DFT results

crystal	case	functional	remark	result
hexafluorobutadiene adsorbed on bare α-quartz SiO2(0001), closed by siloxane bridges	coverage 0.70 per nm², intact	r2SCAN+rVV10	-	closest-contact distance between adsorbate C and surface Si atoms not bonded to each other 3.43 Å
CH₄ on an unpassivated Si₀.₅Ge₀.₅(100) film surface, buckled dimers, primitive (2×2) reconstruction	molecular adsorption, coverage 0.82 nm⁻²	r2SCAN+rVV10	one random arrangement of the alloy	closest-contact distance between adsorbate C and surface Si atoms not bonded to each other 3.36 Å; largest change in C-H bond length on adsorption 0.004 Å